First-principles data

crystal	symmetry	method	calculated smallest direct gap [eV]
C6H4Br2O2Se	Pc	r²SCAN+D3(BJ)-ATM	3.234
Li2NbVTe4	P-6m2, No. 187	PBEsol+SOC	0.332